Computed values

Calculations on PtAsBr (No. 131) with r2SCAN+rVV10 yield a colour CIELAB (L*) of 74, a colour CIELAB (a*) of 0.00, a colour CIELAB (b*) of 1 and a colour CIELAB (C*) of 1.

Calculations on Y6Ag5Sb (Immm) with r²SCAN yield a colour CIELAB (L*) of 72, a colour CIELAB (a*) of 3, a colour CIELAB (b*) of 7 and a colour CIELAB (C*) of 7.

With r²SCAN, we obtain for Au2Ni3Ba (No. 191) a colour CIELAB (L*) of 78, a colour CIELAB (a*) of 1, a colour CIELAB (b*) of 5 and a colour CIELAB (C*) of 5.

Calculations on AgPd6Sc5 (No. 71) with r²SCAN yield a colour CIELAB (L*) of 68, a colour CIELAB (a*) of 7, a colour CIELAB (b*) of 9 and a colour CIELAB (C*) of 11.

With r2SCAN+rVV10, we obtain for K2SrInAs2 (Pmc21) a colour CIELAB (L*) of 63, a colour CIELAB (a*) of -3, a colour CIELAB (b*) of 1 and a colour CIELAB (C*) of 3.

Calculations on Y3Zn9In2 (Immm) with r²SCAN yield a colour CIELAB (L*) of 80, a colour CIELAB (a*) of 0.00, a colour CIELAB (b*) of 3 and a colour CIELAB (C*) of 3.

Calculations on AlZnPt2Sr (No. 119) with r²SCAN yield a colour CIELAB (L*) of 80, a colour CIELAB (a*) of 6, a colour CIELAB (b*) of 8 and a colour CIELAB (C*) of 10.

Calculations on AgCs4Sb2Cl12 (No. 166) with r2SCAN+rVV10 yield a colour CIELAB (L*) of 37, a colour CIELAB (a*) of -2, a colour CIELAB (b*) of -9 and a colour CIELAB (C*) of 9.